Simulation summary

| compound | space group | case | method | theoretical band gap [eV] |
|---|---|---|---|---|
| Be$_{4}$Zn$_{2}$Se$_{5}$Te | P3m1, No. 156 | +0.5% biaxial strain in the (0001) plane | GW (G0W0@HSE06) | 3.5 |
| Y$_{3}$Sc$_{3}$P$_{2}$As$_{3}$Sb | Cm, No. 8 | - | hybrid DFT (HSE06) | 0.0 |